NF3 adsorbed on amorphous Al2O3 with 7.2 OH per nm², coverage 0.90 per nm², intact / ωB97M-V//r²SCAN+rVV10 (remark: not checked against measurements; one small patch, and a learned potential made the glass; the surface is metastable, as it has a lower form) / adsorption energy (negative if bound): -0.39 eV
B2H6 adsorbed on low-cristobalite SiO2(101) with a surface Si–CH3 density of 4.9 nm⁻², adsorbed without dissociation, 0.61/nm² / ωB97M-V//r²SCAN+rVV10 (remark: not checked against measurements) / adsorption energy (negative if bound): -0.24 eV
InMe3 adsorbed on bare Si(100), with buckled dimers (p(2×2)), adsorbed without dissociation, 0.85/nm² / RPA+rSE@PBEsol//r²SCAN+rVV10 (remark: not checked against measurements; at best metastable, as a reacted form is lower in r2SCAN+rVV10) / adsorption energy (negative if bound): -0.68 eV
CH3F/a-HfO2 with 6.7 surface OH groups per nm², adsorbed without dissociation, 0.84/nm² / HSE06-D3//r²SCAN+rVV10 (remark: not checked against measurements; one small patch, and a learned potential made the glass) / adsorption energy (negative if bound): -0.55 eV